Calculated properties

We ran r2SCAN+rVV10 on NbSeS (space group No. 164) and found that its interband part of Im ε(ω) at a photon energy of 0.5 eV is 0.85, its interband part of Im ε(ω) at a photon energy of 0.75 eV is 0.43, its interband part of Im ε(ω) at a photon energy of 1 eV is 2.3, its interband part of Im ε(ω) at a photon energy of 1.25 eV is 4.2, its interband part of Im ε(ω) at a photon energy of 1.5 eV is 6.4 and its interband part of Im ε(ω) at a photon energy of 2 eV is 5.7.